DFT results

Compound; Symmetry; System; experiment; Theory; Remark; Specific surface energy [J m-2]
cubic nickel diphosphide (001) surface; -; 13.5 Å film; -; MACE-MPA-0 (machine-learned potential); -; 0.90
Pb₂SSe (110) surface; P4/mmm, No. 123; 9.0 Å film; -; TPSS; doubtful: it includes the strain energy of another functional's geometry; 0.22
AuIn₄ (001) surface; Ccce, No. 68; 12.8 Å film; -; DFT-PBEsol; -; 0.73
As₂BeSn (112̄0) surface; R3m, No. 160; 6.0 Å film; -; DFT-PBE; -; 0.61
InSc2BN4; Cm; (010) surface, 8.6 Å film; -; PET-OMat-S (machine-learned potential); doubtful: the cells may differ in a second way, such as a distortion that only some of them made, so their differences needn't come from the stated change; 0.77
MnP-type PdSi; Pnma; (001) surface, 9.2 Å film; -; DFT-PBE; doubtful: it includes the strain energy of another functional's geometry; 1.53
ZnAl2; P-3m1; (10-10) surface, 12.1 Å film; -; DFT-PBE; -; 0.95
B20 cobalt monosilicide (001) surface; -; 4.4 Å film; -; SevenNet-l3i5 (machine-learned potential); -; 1.64
SSeSn₂ (112̄0) surface; R3̄m, No. 166; 8.3 Å film; -; DFT-r2SCAN; doubtful: it includes the strain energy of another functional's geometry; 0.12
GeSi2C2Sn; I-4m2; (100) surface, 6.9 Å film; -; PET-MAD-S 1.6 (machine-learned potential); -; 1.47
Cd₂SSe (112̄0) surface; P3m1, No. 156; 4.2 Å film; -; DFT-PBEsol; -; 0.30
indium phosphide (InP); -; (110) surface plane, 10.5 Å film; surface energy 0.86 J/m² (single crystal, (110) face, indentation bend fracture); RPBE+D3(BJ); doubtful: it includes the strain energy of another functional's geometry; 0.99
molybdenum (Mo); -; (110) surface plane, 4.4 Å film; Mo (Im-3m): mean surface energy 1.96 J/m² (solid-vapor, at the melting point); DFT (LDA); -; 3.12
zinc telluride (ZnTe); -; (110) surface plane, 6.4 Å film; surface energy 0.56 J/m² ((110) face, fracture energy, fracture experiments); bond-order (force field); -; 0.74
AsCuN₂ (110) surface; I4̄2d, No. 122; 4.8 Å film; -; DFT-PBE; doubtful: it includes the strain energy of another functional's geometry; 0.52
ZrTaC2; P4/mmm; (110) surface, 9.2 Å film; -; DFT-PBE; -; 1.41